{"formula": "Ta (tantalum)", "sg": "Im3̄m", "case": "Fe_Ta at the 1/2⟨111⟩ screw dislocation, slip vector 1/2⟨111⟩, line sense along ⟨111⟩, one defect per 8.5 Å of dislocation length", "xc": "DFT (PBEsol)", "Fe nearest-neighbour distance at the dislocation core [Å]": 2.59, "Löwdin charge on Fe at the dislocation core [e]": 0.36, "distance from the dislocation core center to the most stable site [Å]": 3.0, "excess Voronoi cell volume at its preferred segregation site in the solute-free core [%]": 0.6}
{"formula": "Ge", "sg": "Fd-3m", "case": "Fe on Ge's site at the Lomer edge dislocation, Burgers vector 1/2⟨110⟩, line along ⟨110⟩, glide plane (001), core structure: 5/7 ring, one defect per 16.1 Å of line", "xc": "DFT (r2SCAN)", "remark": "the crystal between the cell's cores is strongly sheared", "dNN(Fe), bulk, q = -1 [Å]": 2.41, "Löwdin charge of Fe in the bulk, charge state -1 [e]": 1.01, "m_Hirshfeld(Fe) in the bulk, q = -1 [μB]": 3.52}